With rev-vdW-DF2//r²SCAN+rVV10, we obtain for the ligand transfer F* + AlCl(CH3)2 → Cl* + AlF(CH3)2, which hands Cl to a top Si atom (originally bonded to 3 O and 1 F) on α-cristobalite SiO₂(101) with 4.9 F atoms per nm² (1.63 nm² surface cell) (remark: not checked against measurements) a pre-reaction adsorption energy, negative for a bound state of -0.46 eV and an overall reaction energy, separated reactants to separated products of 0.24 eV.

With r²SCAN+rVV10, we obtain for the reaction H2O(g) → OH* + H* (dissociative adsorption) at two top atoms that surface each other across a trough (bare Si and bare Si) on otherwise H-saturated Si(110) (1.25 nm² surface cell) (remark: not checked against measurements) an adsorption energy prior to reaction, negative for binding of -0.18 eV and a ΔE_rxn from the separated reactants to the product of -2.87 eV.

Calculations on the etch step (*Ge)2(*SiH)GeH + CH3(g) → (*Ge)2(*SiH)Ge• + CH4(g) (CH3• taking H) on (100)-(2×1) Si₀.₅Ge₀.₅ with one H on each dimer atom (1.22 nm² surface cell) with r²SCAN+rVV10 (remark: not checked against measurements; one random arrangement of the alloy) yield a pre-reaction adsorption energy, negative for a bound state of -0.08 eV, an overall reaction energy, separated reactants to separated products of -1.49 eV, a reaction energy from the separated reactants to the adsorbed products, before desorption of -1.62 eV and a product desorption energy of 0.14 eV.

With rev-vdW-DF2//r²SCAN+rVV10, we obtain for the reaction SiCl2(g) + Cl* → SiCl3* (insertion in a surface bond) at a surface Ge atom on Ge(001)-(2×1):Cl (2.56 nm² surface cell) (remark: not checked against measurements) an adsorption energy prior to reaction, negative for binding of -0.25 eV and a ΔE_rxn from the separated reactants to the product of -1.81 eV.